Simulation summary

According to HSE06, La₄As₂Se₃ (Immm) has a calculated E_g (direct) of 1.17 eV and a calculated E_gap with SO coupling of 1.01 eV.
At the r2SCAN level, LiCu₂TaSe₄ (P4̄2m) shows a volumetric mass density of 5.23 g/cm3, an energy relative to competing phases of 0 meV atom⁻¹ and a crystal binding energy relative to isolated atoms of 4.22 eV atom⁻¹.
According to r2SCAN+rVV10, Mg₆Zn₄In₃Te₁₄(0001) (P3̄m1) has a surface formation energy of 0.33 J m⁻².
According to r2SCAN, Ti₅Si₃C(213̄0) (P6₃/mcm) has a surface formation energy of 2.30 J m⁻².
At the GW (G0W0@r2SCAN) level, magnesium aluminate (MgAl₂O₄) (P4₁22) shows a calculated band gap of 8.70 eV.
At the r2SCAN level, Ni3Pt2Te (P4/nmm) shows a volumetric mass density of 11.82 g/cm3, an energy relative to competing phases of 51 meV atom⁻¹, a crystal binding energy relative to isolated atoms of 4.74 eV atom⁻¹ and a total density of states (TDOS) at E_F of 0.93 per eV per atom.
At the r2SCAN level, a neutral vacant O site in Li₃B₃Te₂O₁₂ (Ia3̄d) shows a change in total cell magnetization due to one vacancy of 0.00 Bohr magnetons.
At the r2SCAN level, Sr2Ca3LaCu2Zn4Si6 (C2/m) shows an average volume per atom of 21.7 A^3/atom.